{"formula": "adsorbate-free Al(111) surface", "case": "ordered monolayer of the phosphonic acid C6H2F5O3P (R-PO(OH)2 → RPO3H* + ½ H2, R = pentafluorophenyl), 4.15 molecules per nm², 2 per cell", "xc": "r2SCAN+rVV10 on rev-vdW-DF2 geometries", "remark": "not checked against measurements", "work function of the bare surface [eV]": 4.15}
{"formula": "single Pt atom adsorbed on V(110)", "xc": "RPBE", "remark": "the same calculation in r2SCAN+rVV10 missed its lab check on metal adatoms; the slab's magnetism may be an artefact", "E_ads (vs. isolated atom, negative = bound) [eV]": -6.315}
{"formula": "α-quartz SiO2(0001) with 9.7 F per nm²", "case": "etch step (*O)2SiF2 + F(g) → (*O)SiF3 + *O• (F• breaking the Si-O back bond, from the Si side), 1.44 nm² cell", "xc": "r2SCAN+rVV10", "remark": "not checked against measurements", "initial-state adsorption energy E_ads (negative values indicate binding) [eV]": -0.33, "energy of reaction, separated reactants to product [eV]": -0.73, "product energy relative to the isolated reactants, at the most favourable site found [eV]": -0.95}
{"formula": "4H-SiC", "case": "Si–Ti complex (Si_C–Ti_Si), 4H polytype, charge +3, spin 1/2, on the quasi-cubic site of C and the quasi-cubic site of Si, about Cs symmetry, nucleus: Si with 3 C at 1.87 to 1.91 Å, 2.65 Å from the atom with the most spin, mean of 2 alike", "xc": "HSE06", "remark": "the ground state is unsure; the isotropic part lacks core polarization", "²⁹Si isotropic hyperfine coupling constant [MHz]": -38.6, "anisotropic part b of the silicon-29 hyperfine interaction (where A∥ = a + 2b) [MHz]": -13.5}
{"formula": "zinc blende GaAs", "case": "Ga–Si complex (Ga_As–Si_As), in its lowest form at each charge", "xc": "DD-r2SCAN", "lowest eigenvalue of the elastic dipole tensor in charge state -1, with the Fermi level at the VBM (positive for lattice expansion) [eV]": -4.5, "second-largest principal value of the elastic dipole tensor Pij at q = -1 with the Fermi level at the valence band edge (positive sign for expansion) [eV]": 5.8, "highest principal component of the elastic dipole tensor, P_max (charge state -1, Fermi level at the valence band maximum, positive for expansion of the host) [eV]": 6.3}
{"formula": "A-type La₂O₃", "case": "vanadium dopant on a La site, net spin 3 μB at charge -1 and 4 μB at charge -2, in a metastable form at charge -1", "xc": "HISS", "remark": "it has rearranged away from the named sites; such values missed their lab check", "vertical absorption energy for exciting an electron from the defect at charge -2 to the conduction band [eV]": 1.75}
{"formula": "ScAl", "sg": "Pm-3m", "case": "Fe dopant on an Al site, rich limits set by the pure elements or spontaneous vacancies, ignoring other compounds", "xc": "r2SCAN", "remark": "not checked against measurements", "solution energy of Fe under Sc-rich conditions, relative to bulk Fe [eV]": -0.35, "solution energy of Fe under Al-rich conditions, relative to bulk Fe [eV]": 0.64}
{"formula": "a-TeO₂", "case": "reaction Te-O + HF → Te-F + H-O of one molecule with one Te-O bond, at one 2.13 Å bond picked as typical, with the attacked Te bonded to 4 O, and the leaving O to 2 Te at an angle of 132° to the bond, in the product", "xc": "r2SCAN+rVV10", "remark": "a learned potential made the glass; other bonds change too; the molecule splits at another bond first; the attacked bond doesn't fully break", "Bader charge on Te at the site of attack [e]": 2.41, "Bader charge on the leaving O atom [e]": -1.22, "QTAIM charge of the molecule's F atom [e]": -0.75, "q_Bader(transferred H) [e]": 0.66}
{"formula": "anatase TiO₂", "sg": "I4₁/amd", "case": "missing Ti atom, net spin 1 μB at charge -1 and 0 μB at charge -2, in a metastable form at charge -2", "xc": "HISS", "remark": "one charge is never the lowest (negative U); the host also self-traps holes; such barriers missed their lab check, and real ones can be far lower", "activation barrier for capture of a hole at charge -2, Marcus model [eV]": 0.22}
{"formula": "alpha-SnO", "case": "In–vacancy complex (In_Sn–v_O), charge -1, atom: Sn with 3 O at 2.24 to 2.29 Å, 2.1 Å from the defect", "xc": "r2SCAN ΔSCF", "remark": "such values missed their lab check, which had only other elements", "Sn 3d core-electron binding energy shift (ΔCEBE) relative to the pristine lattice [eV]": -0.73, "Sn 3d initial-state CLS vs. defect-free bulk [eV]": -0.24, "final-state relaxation contribution to the Sn 3d BE shift from the perfect-lattice value [eV]": -0.49}
{"formula": "YF₃(010) with one added YF₃ unit", "case": "added Y atom (originally bonded to 6 F) carrying 2 hfac (the surface has 2 F fewer), 1.66 nm² cell", "xc": "r2SCAN+rVV10", "Bader partial charge on the yttrium atom [e]": 2.37, "overall QTAIM (Bader) charge of the ligands [e]": -1.57, "outward relaxation of the Y atom [Å]": 0.03, "minimum bond length of the Y atom to the surface [Å]": 2.12, "remaining back-bond count of the Y atom to the surface": 4}
{"formula": "bare Mo(110) slab", "case": "C atom (bonded to H and 2 C, and to 2 Mo of the surface; C-C 1.48 to 1.52 Å, C-surface Mo 2.24 to 2.61 Å) of intact adsorbed CoCp2, coverage 0.89 per nm²", "xc": "r2SCAN+rVV10", "remark": "partly dissociated, with a bond stretched by over 18%", "length of the C–H bond [Å]": 1.09, "vertical distance above the highest heavy atom of the adsorbate-free surface [Å]": 2.0}